PBEsol at r2SCAN's lattice predicts that Si on the Ga site paired with Al on the Ga site (Si_Ga–Al_Ga) in ZnGaInO4 (P2/m, #10) (Ga and Zn ordered in rows, charge +1, C1 but nearly Cs symmetry, local vibrational mode: the 2nd highest of 6) (remark: its lab check passed, but had no case like this) has a harmonic wavenumber of 828 cm-1. B3LYP-D4/C-PCM predicts that the second transition state in the aqueous cleavage of the Si-Si bond of Si(SiH3)(CH3)(OH)-SiH3 (a cluster model of silicon with carbon) by OH⁻ (3 further explicit waters, etchant at 1 mol/L, associative path; at this point: Si-Si breaks) has a Si-Si distance (bond to the leaving group) of 2.692 Å and a magnitude of the imaginary frequency of 115 cm-1. r²SCAN predicts that In-site Be in the core of the 90° In-core Shockley partial in InP (F-43m, #216) (Burgers vector 1/6⟨112⟩, line along ⟨110⟩, glide plane (111), core structure: glide set, with the double-period reconstruction, one defect per 16.7 Å of line) has a distance from Be to its nearest atom (at the core, charge +1) of 2.13 Å, a Löwdin charge of Be (at the core, charge +1) of 1.36 e, a distance of its best site from the core's centre (charge +1) of 3.7 Å and an excess Voronoi volume of its best site in the clean core (charge +1) of 8.8 %. r2SCAN-D4//ωB97X-D3(BJ) predicts that the reaction CF3CH2OCF2CHF2(g) + e⁻ → CHF2CF2O⁻(g) + CF3CH2(g) (parent molecule: 1,1,2,2-tetrafluoroethyl 2,2,2-trifluoroethyl ether) (remark: not checked against measurements) has a thermochemical threshold energy at 0 K of -0.63 eV. a collision-limit estimate on CCSD(T)//PBE0-D3(BJ) predicts that the gas-phase reaction TeClI → TeCl + I (remark: not checked against measurements; spin-orbit coupling is treated only roughly) has a log10 of an upper bound on the high-pressure rate constant in s⁻¹ (200 °C) of -1.6, a log10 of an upper bound on the high-pressure rate constant in s⁻¹ (300 °C) of 1.3 and a log10 of an upper bound on the high-pressure rate constant in s⁻¹ (400 °C) of 3.4. transition-state theory on HSE06-D3(BJ)//r2SCAN+rVV10 predicts that the reaction O-H* + HfCl4 → O-HfCl3* + HCl at a full inhibitor layer of aniline (bound by aniline → C6H6N* + H*; 1.4 per nm²) on dehydrated amorphous SiO2 with 1.4 free OH groups per nm² and strained, exposed Si atoms (1.45 nm² slab cell, gas phase at 10 Pa) (remark: not checked against measurements; one patch of a glass that a learned potential made; the slab has a lower form; with estimated vibrations) has a log10 of the net rate per site in s⁻¹, ignoring competing reactions (150 °C) of 4.1, a log10 of the net rate per site in s⁻¹, ignoring competing reactions (250 °C) of 4.1 and a log10 of the net rate per site in s⁻¹, ignoring competing reactions (350 °C) of 4.0. r²SCAN gives O on the As site paired with an As-on-Ga antisite (O_As–As_Ga) in zinc blende GaAs (F-43m, #216) (charge +1, atom: O with 3 Ga at 1.99 to 2.00 Å, part of the defect) a Bader charge of O (ground state) of -1.16 e. HSE predicts that interstitial F in Dy2O3 (Ia-3) (remark: a lower state may be missing; a further charge may be stable; this method missed its lab check) has a highest stable charge of 0.00 e and a lowest stable charge of -1 e.